[r²SCAN+rVV10] Si0.5Ge0.5(100)-2×1 capped with one Cl per dimer atom, etch step (*Si)SiCl3 + *Ge-Cl → *Si-*Ge + SiCl4(g) (SiCl4 leaving, with a neighbour's Cl; once the site has reacted with 2 Cl2), A = 1.22 nm² per surface cell (remark: includes the strain of a crowded layer; one random arrangement of the alloy): zero-point correction to the activation barrier = -0.01 eV
[r²SCAN+rVV10] low-cristobalite SiO2(101) with 4.9 single silanol groups per square nanometre, reaction O-SiCl3* + H → O-SiCl2* + HCl (ligand's removal by a hydrogen atom; following O-H* + SiCl4 → O-SiCl3* + HCl; the grafted Si is bonded to one O of the surface), lateral cell area of 1.63 nm²: zero-point correction to the activation barrier (from the adsorbed state) = 0.02 eV, zero-point correction to the transition-state energy (relative to the separated reactants) = 0.05 eV, zero-point correction to the adsorption energy before reaction = 0.03 eV, zero-point correction to the reaction energy (from the separated reactants to the separated products) = 0.12 eV
[r²SCAN+rVV10] otherwise H-terminated Si(001)-(2×1), reaction SiCl3* + H* → SiCl2* + HCl(g) (elimination from an adsorbed fragment; the group's Cl leaves with the other site's H) at neighbouring atoms of two dimers in one row (Si-SiCl3 and Si-H), lateral cell area of 2.36 nm²: zero-point correction to the activation barrier = -0.13 eV
[r²SCAN+rVV10] β-Si3N4(0001) with 6.0 NH2 and 6.0 NH per nm², etch step (*N)2(*NH)Si(OH) + HCOOH(g) → (*N)(*NH)Si(OCHO)(OH) + *NH (HCOOH breaking the Si-N back bond (to *N)), 1.50 nm² cell: zero-point correction to the activation barrier (from the adsorbed state) = -0.02 eV, zero-point correction to the transition-state energy (relative to the separated reactants) = 0.00 eV, zero-point correction to the adsorption energy before reaction = 0.02 eV, zero-point correction to the reaction energy (from the separated reactants to the product) = 0.03 eV
[r²SCAN+rVV10] Ge(100)-(2×1):H, one H per surface dimer atom, reaction Ge-H* + SiH3(NiPr2) → Ge-SiH3* + HNiPr2 (ligand exchange on a hydrogen-ended surface), lateral cell area of 1.28 nm²: zero-point correction to the activation barrier (from the adsorbed state) = 0.12 eV, zero-point correction to the transition-state energy (relative to the separated reactants) = 0.13 eV, zero-point correction to the adsorption energy before reaction = 0.01 eV, zero-point correction to the reaction energy (from the separated reactants to the separated products) = 0.08 eV